Calculated properties

formula & space group & case & theory & remark & result \\
\hline
Ti₃WRu₂(110) surface & P4/mmm, #123 & 6.5 Å thin film & HSE06 & doubtful: it includes the strain energy of another functional's geometry & surface energy σ 3.0 J/m2 \\
WIr₃Co₂ & - & slab model of the (110) surface, around 8 Å in thickness, indices relative to the ordered structure's axes & PBEsol & - & net magnetization 0.5 μ_B/atom \\
PtNi₃Si₄(010) surface & P2₁/m, #11 & 8.5 Å thin film & r2SCAN-L & - & density of states N(E) averaged over approximately EF ± 0.2 eV 0.331 states/eV per atom \\
LiC₂HO₂(010) surface & P1̄, #2 & 4.7 Å thin film & r2SCAN & - & surface energy σ 0.3 J/m2 \\
K₂AgAuSeS & Cm, #8 & - & HISS & - & harmonic average of the effective mass of holes over crystal directions 0.776 m_e; alloy formation enthalpy from the P6̄m2 parent compounds K₂AgAuS₂ and K₂AgAuSe₂ 3.639 meV per atom \\
Nb₂WSi₆ & C222, #21 & - & PBEsol+DMFT & - & maximum long-time d-shell magnetic moment in the paramagnetic phase 0.079 μ_B; largest instantaneous d-shell magnetic moment 1.708 μ_B \\
Ru₅Pt₃Al₈ & Pm3̄m, #221 & - & LDA & doubtful & density of states N(E) averaged over approximately EF ± 0.4 eV 0.257 states/eV per atom \\
NbPtS4 & P2/m & - & rVV10 & - & B0 42 GPa \\
wurtzite-derived Zn₃MoN₄ & - & - & HISS+SOC & - & calculated largest spacing between adjacent energy levels near the Fermi level 3.994 eV; calculated energy gap between occupied and unoccupied states 3.994 eV \\
iron disilicide (FeSi₂) & - & slab model of the (110) surface, thickness ≈ 8 Å, Mn substituted for the outermost Fe & r2SCAN & - & density of states N(E) averaged over approximately EF ± 0.2 eV 0.497 states/eV per atom; spin polarization near the Fermi level -52.01 %; maximum atom-resolved spin moment 3.081 μ_B \\
ScAgGa & P-62m & (10-10) surface, 12.8 Å film & r2SCAN & - & mean nearest-neighbour distance 2.743 Å; film thickness measured between the outermost atomic centers 11.21 Å; minimum interatomic distance 2.664 Å \\
tristrontium dibismuthide (Sr₃Bi₂) & R3̄c, #167 & (0001) slab, 10.8 Å thin film & r2SCAN+SOC & doubtful: it includes the strain energy of another functional's geometry & surface energy σ 0.4 J/m2 \\
LaIrRhSnP(100) surface & P4/nmm, #129 & 8.2 Å thin film & vdW-DF2 & doubtful: it includes the strain energy of another functional's geometry & surface energy σ 0.5 J/m2 \\
Pd₈Ag₅Au & C2/m, #12 & - & EAM (force field) & - & polycrystalline transverse sound velocity 1.820 km s⁻¹; Debye temperature (elastic) 245.2 K \\
CaZn₂GaSi(100) surface & I4̄m2, #119 & 6.0 Å thin film & mBEEF & - & calculated electronic band gap 0.0 eV \\
Pt2AgSe3 & P-3m1 & - & SOGGA & - & B0 73 GPa \\
PdNiTe(010) surface & Pnma, #62 & 3.7 Å thin film & r2SCAN+rVV10 & - & electron affinity χ 4.6 eV \\
Ba6GaBiSb & P-6 & - & MS-PBEl & doubtful: it includes the strain energy of another functional's geometry & ΔEf -0.7 eV/atom \\
Mg2CdZnSe4 & Cm & - & MACE-MPA-0 (machine-learned potential) & - & lowest zone-center optical phonon frequency (negative if imaginary) 39.50 1/cm \\
silver metaborate (AgBO₂) & C2/c, #15 & (001) slab, 5.7 Å thin film & HSE12 & - & calculated direct band gap 4.483 eV \\
BiTeSe₄ & P2/m, #10 & 2D form, 1-layer slab & r2SCAN & - & vacuum work function 5.8 eV \\
spinel GeCu₂O₄ & I4₁/amd, #141 & germanium-site silicon, 1 out of 4 & LDA+U & - & total spin magnetic moment of the cell 0.000 μ_B; maximum atom-resolved spin moment 0.645 μ_B \\
ordered TiTa₀.₅Nb₁.₅(001) surface & P1̄, #2 & 13.8 Å thin film & HSE06 & - & vacuum work function 4.7 eV \\
cesium hexafluorobromate (CsBrF₆) & R3̄m, #166 & bromine-site chlorine, 1 out of 4 & PBEsol & - & calculated largest spacing between adjacent energy levels near the Fermi level 3.480 eV; calculated energy gap between occupied and unoccupied states 3.480 eV \\